(10-10) Al3IrTa2 surface [#194], 8.9 Å film; r2SCAN; surface energy γ: 2.0 J/m2
(110) GaCuPdIr surface [#216], 4.2 Å film; HISS (remark: doubtful: it includes the strain energy of another functional's geometry); surface energy γ: 1.8 J/m2
(100) InCo2Ti2 surface [#127], 10.5 Å film; SevenNet-0 (machine-learned potential); surface energy γ: 1.4 J/m2
(100) CuCaP2 surface [#63], 10.2 Å film; TM (remark: doubtful: it includes the strain energy of another functional's geometry); surface energy γ: 1.1 J/m2
(001) PdRh4 surface [#71], 20.2 Å film; PBEsol; surface energy γ: 2.9 J/m2
(100) IrTiO4 surface [#31], 9.2 Å film; MACE-MPA-0 (machine-learned potential); surface energy γ: 1.5 J/m2
(010) TlAg2AsS4 surface [#23], 13.6 Å film; r2SCAN+SOC (remark: doubtful: it includes the strain energy of another functional's geometry); surface energy γ: 0.2 J/m2
(100) ordered InP0.5As0.5 surface [#31], 6.3 Å film; HSE06; surface energy γ: 0.7 J/m2